monolayer SnSSe on monolayer ZrSe$_2$, S-Sn-Se from the bottom, in AbC BcA stacking, stacking listed bottom to top, anions in uppercase, layers strained to a common in-plane lattice constant; rev-vdW-DF2 (remark: not checked against measurements; rough, as the gap is nearly or fully closed); electrostatic potential step (vacuum above minus below): 186.0 mV; interlayer shear mode of rigid layers: 12.8 cm-1; interlayer breathing mode of rigid layers: 30.8 cm-1
bilayer of GaSe-type GaInSe2 (Se-Ga-In-Se from the bottom) in AbbA CbbC stacking, stacking sequence read from the bottom up, capital letters denote anions; optB86b-vdW (remark: not checked against measurements); electrostatic potential step (vacuum above minus below): -411.3 mV; interlayer shear mode of rigid layers: 13.7 cm-1; interlayer breathing mode of rigid layers: 22.7 cm-1
bilayer of PtSSe (Se-Pt-S from the bottom) on H-MoTe2 in AbA AbC stacking, stacking listed bottom to top, anions in uppercase, layers strained to a common in-plane lattice constant; HSE06-D3(BJ) on r2SCAN+rVV10 geometries (remark: not checked against measurements); electrostatic potential step (vacuum above minus below): -805.9 mV
bilayer of SnSSe (S-Sn-Se from the bottom) on PtSe$_2$ in AbC BaC stacking, stacking listed bottom to top, anions in uppercase, layers strained to a common in-plane lattice constant; rev-vdW-DF2 (remark: not checked against measurements); electrostatic potential step (vacuum above minus below): 180.8 mV; interlayer shear mode of rigid layers: 16.8 cm-1; interlayer breathing mode of rigid layers: 28.5 cm-1
a bilayer of MoSSe (Se-Mo-S from the bottom) on MoSSe (S-Mo-Se from the bottom) in AbA BcB stacking, at -4% biaxial strain, sites lettered from the bottom, anions in capitals; optB86b-vdW (remark: not checked against measurements); electrostatic potential step (vacuum above minus below): -21.2 mV; interlayer shear mode of rigid layers: 17.2 cm-1; interlayer breathing mode of rigid layers: 31.2 cm-1; splitting of the top two valence bands at K: 27 meV; mean electrostatic potential at the upper layer's atoms minus the lower's: -18.1 mV
a bilayer of GaSe-type Ga2SeTe (Se-Ga-Ga-Te from the bottom) on ZrSe2 in AbC AccA stacking, sites lettered from the bottom, anions in capitals, strained to a common lattice; optB86b-vdW (remark: not checked against measurements; rough, as the gap is nearly or fully closed); electrostatic potential step (vacuum above minus below): 408.1 mV; interlayer shear mode of rigid layers: 14.3 cm-1; interlayer breathing mode of rigid layers: 28.4 cm-1
antiparallel bilayer of H-WTe2 on PtS2 midway between AbC AcA and AbC BaB stacking, stacking listed bottom to top, anions in uppercase, layers strained to a common in-plane lattice constant; HSE06-D3(BJ) on r2SCAN+rVV10 geometries (remark: not checked against measurements); electrostatic potential step (vacuum above minus below): 190.5 mV
a bilayer of GaSe-type Ga2SeTe (Se-Ga-Ga-Te from the bottom) in AbbA AbbA stacking, sites lettered from the bottom, anions in capitals; rev-vdW-DF2 (remark: not checked against measurements); electrostatic potential step (vacuum above minus below): 716.0 mV
ZrS$_2$-supported PtSSe layer (Se-Pt-S bottom to top) in the registry halfway between AbC AcB and AbC BaC, stacking listed bottom to top, anions in uppercase, layers strained to a common in-plane lattice constant; optB86b-vdW (remark: not checked against measurements); electrostatic potential step (vacuum above minus below): -661.0 mV
bilayer of BiTeCl (Te-Bi-Cl from the bottom) midway between AbC AbC and AbC BcA stacking, stacking sequence read from the bottom up, capital letters denote anions; rev-vdW-DF2 (remark: not checked against measurements); electrostatic potential step (vacuum above minus below): -1952.1 mV
antiparallel-stacked bilayer of ZnCl$_2$ in the CdI$_2$ structure on GaS, AbbA AcB configuration, stacking listed bottom to top, anions in uppercase, layers strained to a common in-plane lattice constant; HSE06-D3(BJ) on r2SCAN+rVV10 geometries (remark: not checked against measurements); electrostatic potential step (vacuum above minus below): 29.4 mV
bilayer of GaSe-type In2SeTe (Se-In-In-Te from the bottom) in AbbA AccA stacking, stacking sequence read from the bottom up, capital letters denote anions; rev-vdW-DF2 (remark: not checked against measurements); electrostatic potential step (vacuum above minus below): 600.4 mV